compound  case  theory  remark  result
free-standing (110) slab of monoclinic (P21/c) ZrO2 with 8 cation layers  with 2 × (O replaced by 2 F) on each face per 39 Å² cell  r2SCAN+rVV10  not checked against measurements  surface formation energy (mean of both faces, relative to the crystal and free HF and H2O at 0 K) -0.25 J m-2; ΔE vs. bulk m-phase (P21/c) and free HF and H2O at 0 K -76.1 meV per cation; reaction energy ΔEr of the pristine film with HF, releasing H2O, per O replaced by 2 F (negative if favourable) -2.363 eV; magnitude of the vacuum-level offset between the two faces 0.00 eV; ionisation energy change ΔIE from the bare film (bulk band-edge reference, two-face average) 3.58 eV
a free-standing (001) film of 6 cation layers cut from polar orthorhombic (Pca21) HfO2  polar axis c, with 1 × (O replaced by N on the positive face and O replaced by F on the negative face) per 26 Å² cell  LDA on r2SCAN+rVV10 geometries  not checked against measurements  surface formation energy (mean of both faces, relative to the crystal and free HF and NH3 and H2O at 0 K) 2.47 J m-2; energy relative to the bulk monoclinic (P21/c) phase and free HF and NH3 and H2O at 0 K 721.2 meV per cation; energy of the parent bulk crystal relative to the bulk monoclinic (P21/c) phase 48.6 meV per cation; vacuum level on the side the polarization points toward minus that on the opposite side -0.36 eV
free-standing (011) slab of monoclinic (P21/c) Hf0.5Zr0.5O2 with 16 cation layers  Hf and Zr in alternate planes, bare  r2SCAN on r2SCAN+rVV10 geometries  not checked against measurements  surface formation energy (mean of both faces) 1.66 J m-2; energy with respect to the bulk monoclinic (P21/c) phase 244.0 meV per cation; magnitude of the vacuum-level offset between the two faces 0.04 eV